Task: estimate the DFT-r2SCAN result for the indium vacancy complexed with the hydrogen interstitial in zinc-blende InP (No. 216) (charge -2) (remark: such values missed their lab check, which had only other elements; one k-point can split like atoms by about 0.3 eV).
Answer: initial-state P 2p binding-energy shift from the perfect crystal (one atom 2.1 Å from the defect's centre) -0.24 eV, initial-state P 2p binding-energy shift from the perfect crystal (mean over 3 atoms 2.5 Å from the defect's centre) -1.00 eV, initial-state In 3d binding-energy shift from the perfect crystal (mean over 3 atoms 3.7 Å from the defect's centre) -0.35 eV, initial-state In 3d binding-energy shift from the perfect crystal (mean over 6 atoms 4.1 Å from the defect's centre) -0.61 eV and initial-state In 3d binding-energy shift from the perfect crystal (mean over 3 atoms 4.6 Å from the defect's centre) -0.61 eV